Calculated properties

Q: What does r2SCAN give for HfTiSi2 (Cmmm) (remark: doubtful)?
A: The near-Fermi-level density of states (DOS, window half-width ≈ 0.2 eV) is 0.487 states/eV per atom.

Q: What does PBEsol give for Ti3CN2 (I4/mmm)?
A: The near-Fermi-level density of states (DOS, window half-width ≈ 0.2 eV) is 0.345 states/eV per atom, the orientationally averaged unscreened plasma frequency is 6.270 eV, the intraband plasma frequency ω_p (E ∥ ab) is 6.747 eV, the ħω_p,c is 5.187 eV, the mean ρ_0 × λ over crystal directions is 8.248 10⁻¹⁶ Ω m² and the (ρλ)_ab is 7.284 10⁻¹⁶ Ω m².

Q: What does r²SCAN+rVV10 give for Au3In2Ag (C2/m) (at 6 GPa)?
A: The near-Fermi-level density of states (DOS, window half-width ≈ 0.2 eV) is 0.259 states/eV per atom.

Task: estimate the PBE result for Fe3Pt2Ni3 (Pmmm) (-0.5% biaxial strain in the (010) plane).
Answer: near-Fermi-level density of states (DOS, window half-width ≈ 0.2 eV) 0.648 states/eV per atom, spin polarization near the Fermi level -44.91 % and maximum spin magnetic moment on a single atom 2.930 μB

Q: What does optB88-vdW give for MoZrP2 (#44) (+1.5% uniaxial strain along [001], other dimensions held)?
A: The near-Fermi-level density of states (DOS, window half-width ≈ 0.2 eV) is 0.326 states/eV per atom, the energy relative to the unstrained structure is 2.915 meV/atom and the σ (uniaxial, tension positive) is 3.490 GPa.

Task: estimate the rev-vdW-DF2 result for Mo2W (#69) (+2% biaxial strain in the (100) plane, other dimensions held).
Answer: near-Fermi-level density of states (DOS, window half-width ≈ 0.2 eV) 0.568 states/eV per atom, mean Fermi speed 7.387 10⁵ m/s, energy relative to the unstrained structure 25.17 meV/atom and mean in-plane stress σ_∥ (positive = tensile) 12.20 GPa

Task: estimate the PBEsol result for Fe6PdNi (P4/mmm) (-3% biaxial strain in the (001) plane) (remark: doubtful).
Answer: near-Fermi-level density of states (DOS, window half-width ≈ 0.2 eV) 0.943 states/eV per atom and spin polarization near the Fermi level -58.57 %

Task: estimate the PBE result for CuNi6Co (#123) (+1.6% uniaxial strain along [001], other dimensions held).
Answer: near-Fermi-level density of states (DOS, window half-width ≈ 0.2 eV) 1.167 states/eV per atom, spin polarization near the Fermi level -71.09 % and maximum spin magnetic moment on a single atom 1.788 μB

Task: estimate the PBEsol result for TiHfC2 (#123).
Answer: near-Fermi-level density of states (DOS, window half-width ≈ 0.2 eV) 0.149 states/eV per atom and mean Fermi speed 5.168 10⁵ m/s

Task: estimate the AM05 result for Zn2C (#58).
Answer: near-Fermi-level density of states (DOS, window half-width ≈ 0.2 eV) 0.099 states/eV per atom

Q: What does PBE+SOC give for germanium (remark: doubtful)?
A: The near-Fermi-level density of states (DOS, window half-width ≈ 0.2 eV) is 0.028 states/eV per atom.

Q: What does PBE give for Ir (Im-3m)?
A: The near-Fermi-level density of states (DOS, window half-width ≈ 0.2 eV) is 1.480 states/eV per atom, the mean Fermi speed is 4.477 10⁵ m/s, the spin polarization near the Fermi level is -22.69 %, the maximum spin magnetic moment on a single atom is 0.576 μB and the energy relative to the face-centred cubic (fcc) structure is 619.8 meV/atom.

Q: What does r2SCAN give for Fe3SeO6 (#146) (on the lattice of Fe3SO6) (remark: doubtful: the average over energy may be far from the value at the Fermi level itself, and can even change the other way)?
A: The near-Fermi-level density of states (DOS, window half-width ≈ 0.2 eV) is 0.699 states/eV per atom and the spin polarization near the Fermi level is -37.13 %.

Q: What does PBE give for Ni4GeSi3 (#146) (-1% biaxial strain in the (11-20) plane)?
A: The near-Fermi-level density of states (DOS, window half-width ≈ 0.2 eV) is 0.333 states/eV per atom.

Task: estimate the WC result for palladium (at 5 GPa).
Answer: near-Fermi-level density of states (DOS, window half-width ≈ 0.2 eV) 2.072 states/eV per atom and mean Fermi speed 3.059 10⁵ m/s

Task: estimate the PBE result for Ti4TaC5 (#166) (-0.75% biaxial strain in the (0001) plane).
Answer: near-Fermi-level density of states (DOS, window half-width ≈ 0.2 eV) 0.216 states/eV per atom

Task: estimate the PBEsol result for vanadium monoselenide (#194) (remark: not the ground state).
Answer: near-Fermi-level density of states (DOS, window half-width ≈ 0.2 eV) 0.989 states/eV per atom, mean Fermi speed 2.524 10⁵ m/s, spin polarization near the Fermi level 44.24 % and maximum spin magnetic moment on a single atom 1.742 μB

Q: What does r2SCAN give for HfNbSi4 (F222)?
A: The near-Fermi-level density of states (DOS, window half-width ≈ 0.2 eV) is 0.211 states/eV per atom.

Task: estimate the LDA result for MoNbS4 (#187) (+4.5% biaxial strain in the (0001) plane).
Answer: near-Fermi-level density of states (DOS, window half-width ≈ 0.2 eV) 0.496 states/eV per atom

Task: estimate the WC result for HfCrN2 (P-6m2) (remark: doubtful).
Answer: near-Fermi-level density of states (DOS, window half-width ≈ 0.2 eV) 0.397 states/eV per atom

Q: What does r²SCAN+rVV10 give for Sn3C (#164)?
A: The near-Fermi-level density of states (DOS, window half-width ≈ 0.2 eV) is 0.373 states/eV per atom.

Q: What does revPBE give for WC-type niobium nitride?
A: The near-Fermi-level density of states (DOS, window half-width ≈ 0.2 eV) is 0.109 states/eV per atom.

Q: What does LDA give for TiIn2MnO6 (#187) (-1% uniaxial strain along [11-20]) (remark: doubtful: the average over energy may be far from the value at the Fermi level itself, and can even change the other way)?
A: The near-Fermi-level density of states (DOS, window half-width ≈ 0.2 eV) is 0.343 states/eV per atom and the spin polarization near the Fermi level is -16.50 %.

Task: estimate the SCAN result for monoclinic tungsten diphosphide.
Answer: near-Fermi-level density of states (DOS, window half-width ≈ 0.2 eV) 0.254 states/eV per atom

Q: What does PBEsol give for Pd2Co3 (R-3m) (+0.8% biaxial strain in the (001) plane)?
A: The near-Fermi-level density of states (DOS, window half-width ≈ 0.2 eV) is 1.006 states/eV per atom, the spin polarization near the Fermi level is -69.42 %, the maximum spin magnetic moment on a single atom is 1.896 μB, the energy relative to the unstrained structure is 2.117 meV/atom and the mean in-plane stress σ_∥ (positive = tensile) is 3.385 GPa.

Q: What does PBEsol give for NbTiZr2C2Si2 (#25) (+0.8% biaxial strain in the (010) plane)?
A: The near-Fermi-level density of states (DOS, window half-width ≈ 0.2 eV) is 0.537 states/eV per atom, the energy relative to the unstrained structure is 1.824 meV/atom and the mean in-plane stress σ_∥ (positive = tensile) is 2.430 GPa.

Task: estimate the MS2 result for Mo (Im-3m).
Answer: near-Fermi-level density of states (DOS, window half-width ≈ 0.2 eV) 0.588 states/eV per atom and mean Fermi speed 8.179 10⁵ m/s

Task: estimate the PBE+D3(BJ) result for SbTe (#225) (started as R-3m) (remark: doubtful).
Answer: near-Fermi-level density of states (DOS, window half-width ≈ 0.2 eV) 0.657 states/eV per atom

Task: estimate the PBE result for hcp yttrium (#194).
Answer: near-Fermi-level density of states (DOS, window half-width ≈ 0.2 eV) 2.003 states/eV per atom and mean Fermi speed 2.658 10⁵ m/s

Q: What does PBEsol give for IrRhO4 (#65) (at 16 GPa)?
A: The near-Fermi-level density of states (DOS, window half-width ≈ 0.2 eV) is 0.468 states/eV per atom.

Q: What does PBE give for WCrP2I2 (P-6m2)?
A: The near-Fermi-level density of states (DOS, window half-width ≈ 0.2 eV) is 0.631 states/eV per atom.

Task: estimate the PBE result for ZrCo2Si2 (#139) (-3% biaxial strain in the (110) plane, other dimensions held).
Answer: near-Fermi-level density of states (DOS, window half-width ≈ 0.2 eV) 0.499 states/eV per atom, energy relative to the unstrained structure 38.00 meV/atom and mean in-plane stress σ_∥ (positive = tensile) -16.13 GPa